First-principles data

Task: estimate the HSE03 result for the (010) surface of ScCoTiSi2 in C2/m (5.8 Å film) (remark: doubtful: it includes the strain energy of another functional's geometry).
Answer: surface energy 2.36 J/m²

Task: estimate the r2SCAN+SOC result for the (11-20) surface of Ba2Pt in R-3m (6.8 Å film).
Answer: surface energy 0.53 J/m²

Q: What does r²SCAN give for the (100) surface of Cd2HgTe3 in Pmn21 (6.9 Å film)?
A: The surface energy is 0.25 J/m².

Task: estimate the HSE result for the (101) surface of TiVGe in P4/nmm (9.5 Å film) (remark: doubtful: it includes the strain energy of another functional's geometry).
Answer: surface energy 2.91 J/m²

Q: What does r²SCAN give for a (100) slab of strontium bismuth oxide (Sr4Bi2O) in I4mm, no. 107 (12.4 Å film)?
A: The surface energy is 0.77 J/m².

Q: What does r²SCAN give for the (11-20) surface of RbPtO6I in P312 (10.4 Å film)?
A: The surface energy is 1.00 J/m².

Q: What does PET-OMAD-S (machine-learned potential) give for a (010) slab of intermetallic Ti3Ru in Immm, no. 71 (8.9 Å film)?
A: The surface energy is 2.07 J/m².

Task: estimate the GGA-PBEsol result for the (010) surface of RuSnSe in P21/c (9.4 Å film).
Answer: surface energy 0.91 J/m²